Computed values

Compound  Space group  Theory  Elastic stiffness c44 [GPa]  Poisson's ratio (Voigt–Reuss–Hill average)  v$_{L}$ (polycrystal) [km s⁻¹]  Transverse acoustic velocity v$_{T}$ in polycrystalline form [km s⁻¹]  θ$_{D}$ from elastic constants [K]
HgSn$_{4}$Se$_{5}$ (mercury tin selenide)  I4/m  PET-MAD-S 1.6 (machine-learned potential)  16.81  0.354  3.341  1.589  178.6